With DFT-PBE, we obtain for a freestanding sheet of Sb₂SeTe₂ (+3% uniaxial strain along the shortest lattice vector, other dimensions fixed) an electron affinity of 4.66 eV.

With DFT-PBE, we obtain for a sheet of BiSbSTe2 (+3% biaxial strain in its plane) (remark: doubtful) an electron affinity of 4.77 eV.

Calculations on a freestanding sheet of ordered SnS₁.₂₅Se₀.₇₅ (strained +1.2% along both in-plane axes) with PBEsol+D3 (remark: doubtful) yield an electron affinity of 5.31 eV.

With HSE06@PBE, we obtain for a freestanding sheet of ordered GaSe₀.₂₅S₀.₇₅ (remark: doubtful) an electron affinity of 3.50 eV.

With DFT-r2SCAN, we obtain for a sheet of CeOS (remark: doubtful: the smearing may have much effect on the result) an electron affinity of 6.25 eV.

Calculations on a sheet of ZrSSe (+0.5% biaxial strain in its plane) with DFT-PBEsol (remark: doubtful) yield an electron affinity of 5.23 eV.

With DFT-HSE06, we obtain for a freestanding sheet of tungsten(IV) sulfide an electron affinity of 5.79 eV.

With DFT-r2SCAN, we obtain for a sheet of Bi3AsSe6 (+4.8% uniaxial strain along a shortest lattice vector, other dimensions held) (remark: doubtful) an electron affinity of 5.53 eV.

Calculations on a freestanding sheet of ordered Sc₂Se₀.₅S₂.₅ with PBEsol0 (remark: doubtful) yield an electron affinity of 4.75 eV.

With optB86b-vdW, we obtain for a sheet of Hf3SnS8 an electron affinity of 6.49 eV.

With DFT (LDA), we obtain for a freestanding sheet of ordered W₀.₅Mo₀.₅S₂ an electron affinity of 4.38 eV.

With DFT-PBE, we obtain for a freestanding sheet of PtSnTe₄ an electron affinity of 4.77 eV.